{"formula": "gas-phase reaction Co(CO)2(NO)(PH3) → Co(CO)2(NO) + PH3", "xc": "ωB97M-V//PBE0-D3(BJ)", "remark": "this method missed its lab check; the functionals disagree widely; spin-contaminated", "DH_298 (bond dissociation enthalpy) [kJ mol⁻¹]": 103.9, "Gibbs free energy of reaction at 298 K and 1 bar [kJ mol⁻¹]": 58, "Gibbs free energy of reaction at 500 K and 1 bar [kJ mol⁻¹]": 25, "Gibbs free energy of reaction at 700 K and 1 bar [kJ mol⁻¹]": -7}
{"formula": "gas-phase reaction SnCl3(NSi2H6) → SnCl3 + NSi2H6", "case": "NSi2H6: disilylamido", "xc": "PBE0-D3(BJ)", "remark": "not checked against measurements", "DH_298 (bond dissociation enthalpy) [kJ mol⁻¹]": 309.8, "ΔS of reaction at T = 298 K and p = 1 bar [J/(mol K)]": 195}
{"formula": "gas-phase reaction AlMe2(OPh) → AlMe2 + OPh", "xc": "PBE0-D3(BJ)", "remark": "not checked against measurements", "DH_298 (bond dissociation enthalpy) [kJ mol⁻¹]": 404.7, "ΔS of reaction at T = 298 K and p = 1 bar [J/(mol K)]": 167}
{"formula": "gas-phase reaction BMe2Br → BMeBr + Me", "xc": "r2SCAN-D4//PBE0-D3(BJ)", "remark": "not checked against measurements", "DH_298 (bond dissociation enthalpy) [kJ mol⁻¹]": 404.9}
{"formula": "gas-phase reaction ZrCl3(acac) → ZrCl3 + acac", "case": "acac: acetylacetonato", "xc": "PBE0-D3(BJ)", "remark": "not checked against measurements", "DH_298 (bond dissociation enthalpy) [kJ mol⁻¹]": 489.9, "ΔS of reaction at T = 298 K and p = 1 bar [J/(mol K)]": 203}
{"formula": "gas-phase reaction WCl4 → WCl3 + Cl", "xc": "CCSD(T)//PBE0-D3(BJ)", "DH_298 (bond dissociation enthalpy) [kJ mol⁻¹]": 357.4}
{"formula": "the gas-phase reaction AlCl2(hmds) → AlCl2 + hmds", "case": "hmds: bis(trimethylsilyl)amido", "xc": "CCSD(T)//PBE0-D3(BJ)", "remark": "not checked against measurements", "DH_298 (bond dissociation enthalpy) [kJ mol⁻¹]": 474.6}
{"formula": "gas-phase reaction Ca(NMe2)2 → Ca(NMe2) + NMe2", "xc": "ωB97M-V//PBE0-D3(BJ)", "remark": "not checked against measurements", "DH_298 (bond dissociation enthalpy) [kJ mol⁻¹]": 265.6, "Gibbs free energy of reaction at 298 K and 1 bar [kJ mol⁻¹]": 214, "Gibbs free energy of reaction at 500 K and 1 bar [kJ mol⁻¹]": 178, "Gibbs free energy of reaction at 700 K and 1 bar [kJ mol⁻¹]": 142}
{"formula": "gas-phase reaction Zn(OtBu)2 → Zn(OtBu) + OtBu", "xc": "ωB97M-V//PBE0-D3(BJ)", "remark": "not checked against measurements", "DH_298 (bond dissociation enthalpy) [kJ mol⁻¹]": 358.1, "Gibbs free energy of reaction at 298 K and 1 bar [kJ mol⁻¹]": 303, "Gibbs free energy of reaction at 500 K and 1 bar [kJ mol⁻¹]": 263, "Gibbs free energy of reaction at 700 K and 1 bar [kJ mol⁻¹]": 223}
{"formula": "gas-phase reaction TaCl3(OH)2 → TaCl2(OH)2 + Cl", "xc": "PBE0-D3(BJ)", "DH_298 (bond dissociation enthalpy) [kJ mol⁻¹]": 391.1, "ΔS of reaction at T = 298 K and p = 1 bar [J/(mol K)]": 144}
{"formula": "gas-phase reaction Ti(NEt2)(OMe)3 → Ti(NEt2)(OMe)2 + OMe", "xc": "ωB97M-V//PBE0-D3(BJ)", "remark": "not checked against measurements; unsure, as CCSD(T) disagrees", "DH_298 (bond dissociation enthalpy) [kJ mol⁻¹]": 381.3, "Gibbs free energy of reaction at 298 K and 1 bar [kJ mol⁻¹]": 330, "Gibbs free energy of reaction at 500 K and 1 bar [kJ mol⁻¹]": 292, "Gibbs free energy of reaction at 700 K and 1 bar [kJ mol⁻¹]": 255}
{"formula": "gas-phase reaction CoBr2 → CoBr + Br", "xc": "ωB97M-V//PBE0-D3(BJ)", "remark": "unsure, as CCSD(T) disagrees", "DH_298 (bond dissociation enthalpy) [kJ mol⁻¹]": 337.9, "Gibbs free energy of reaction at 298 K and 1 bar [kJ mol⁻¹]": 301, "Gibbs free energy of reaction at 500 K and 1 bar [kJ mol⁻¹]": 275, "Gibbs free energy of reaction at 700 K and 1 bar [kJ mol⁻¹]": 248}